DFT results

Within a mean-field microkinetic model on RPBE//rev-vdW-DF2 (worse than guessing on published processes), thermal ALD of Mo on Mo(321) from MoO2I2, then CH3OH (doses: 10 Pa for 2 s then 100 Pa for 10 s, with 5 s purges) (remark: this model missed its lab check; every site acts as a step edge in the model; saturation is unsure, as dense layers rebuild the surface; no growth of Mo; that may be false, as this functional puts deposition too far uphill) is found to have a net Mo growth per cycle (100 °C) of 0.00 atoms/nm², a net Mo growth per cycle (200 °C) of 0.00 atoms/nm², a net Mo growth per cycle (300 °C) of 0.00 atoms/nm² and a net Mo growth per cycle (400 °C) of 0.00 atoms/nm².